Computed values

Hf₉W₄Co [P6₃/mmc, No. 194] / r2SCAN / cell volume per atom 19.6 Å3/atom
Ti2VC3 [Pnma] / r2SCAN / magnetization M 0.00 μB per atom
magnesium disulfate [P2₁2₁2₁, No. 19] / HSE06 / calculated minimum vertical gap between the valence and conduction bands 7.69 eV
lithium cobalt arsenate [Pnma, No. 62] / r2SCAN+U / E_f -1.71 eV atom⁻¹